DFT results

## ordered PbS₀.₅Se₀.₂₅Te₀.₂₅ [I4̄2m]
SCAN results
remark: doubtful: it includes the strain energy of another functional's geometry
formation energy: -0.32 eV per atom

## Hf₂Ir₃Y₂ [R3̄m]
PBEsol results
formation energy: -0.87 eV per atom

## Ru3PtNiAl5 [P4mm]
HSE06 results
formation energy: -0.97 eV per atom

## BMgNPd [P4/nmm]
HSE06 results
remark: doubtful: it includes the strain energy of another functional's geometry
formation energy: -0.63 eV per atom

## AgCdCuY [F4̄3m]
r²SCAN results
formation energy: -0.23 eV per atom

## AlTi₂W [P4/mmm]
LDA results
formation energy: -0.31 eV per atom

## AsLi₃S₃Te [R3m]
PBEsol results
formation energy: -0.69 eV per atom

## BiSe₄V [C2/m]
LDA results
remark: doubtful: it includes the strain energy of another functional's geometry
formation energy: -0.39 eV per atom

## AuGaNiSc [P6₃mc]
PET-OMat-S (machine-learned potential) results
formation energy: -0.61 eV per atom

## ordered Ge₀.₇₅Sn₀.₂₅S₀.₇₅Te₀.₂₅ [Amm2]
HSE06 results
remark: doubtful: it includes the strain energy of another functional's geometry
formation energy: -0.11 eV per atom

## BiSbS4 [P1], P1 order with 50% unlike pairs
rev-vdW-DF2 results
formation energy: -0.38 eV per atom

## NO₂PbTa [Imma]
BLYP results
remark: doubtful: it includes the strain energy of another functional's geometry
formation energy: -1.75 eV per atom

## CoNi₂Si₅Ta [Imm2]
PBEsol results
formation energy: -0.47 eV per atom

## Au₃BiCuIn [P3m1]
LDA results
remark: doubtful: it includes the strain energy of another functional's geometry
formation energy: 0.04 eV per atom

## C₃SiTaV [P3m1]
PET-MAD-S 1.6 (machine-learned potential) results
formation energy: -0.06 eV per atom

## Cl₆GaTl [C2]
r2SCAN+D3(BJ) results
formation energy: -1.11 eV per atom

## Co₇Ti [Fm3̄m]
PET-OMat-S (machine-learned potential) results
formation energy: -0.08 eV per atom

## Ru₂Ta [P6₄22]
rev-vdW-DF2 results
remark: doubtful: it includes the strain energy of another functional's geometry
formation energy: -0.05 eV per atom

## Ga₄V [Im3̄m]
r²SCAN results
formation energy: -0.10 eV per atom

## BaBiCuS₂Se [Cmcm]
LDA results
remark: doubtful: it includes the strain energy of another functional's geometry
formation energy: -0.96 eV per atom

## C₂TaW [Imm2]
HSE06 results
formation energy: -0.20 eV per atom

## LaNbO₆Pb₂ [C2/m]
HSE06 results
formation energy: -2.32 eV per atom

## Zr2Ti2Hg [Cmmm]
r2SCAN+SOC results
remark: doubtful: it includes the strain energy of another functional's geometry
formation energy: -0.07 eV per atom

## Al₅NiTi₄ [P4/mmm]
vdW-DF-C09 results
formation energy: -0.47 eV per atom

## AgAl₃Cu₃ [P1], P1 ordering, 42% unlike pairs
r²SCAN results
formation energy: -0.08 eV per atom

## ordered PbI₁.₅Br₀.₅ [P3̄m1]
PET-MAD-S 1.6 (machine-learned potential) results
formation energy: -0.74 eV per atom

## VMoN2 [P-6m2]
HSE06 results
formation energy: -0.80 eV per atom

## ordered In₁.₅Al₀.₅NAs [Pmm2]
HSE06 results
remark: doubtful: it includes the strain energy of another functional's geometry
formation energy: -0.10 eV per atom

## tetragonal AgGaS₂
SCAN results
formation energy: -0.62 eV per atom
experiment: formation enthalpy -302.8 kJ/mol (298 K, EMF)

## Ti2Si [I4/mcm]
PET-OMat-S (machine-learned potential) results
formation energy: -0.69 eV per atom

## BeCd5S4Te2 [P3m1]
BEEF-vdW results
formation energy: -0.57 eV per atom

## Hf2PdP [Cmcm]
SevenNet-l3i5 (machine-learned potential) results
formation energy: -0.86 eV per atom